First-principles data

Nb<sub>2</sub>VTaO<sub>10</sub> (Cm); hybrid DFT (HSE06) (remark: doubtful: it includes the strain energy of another functional's geometry); energy of mixing from TaNbO5 and VNbO5 in the C2/m structure: 23.17 meV/atom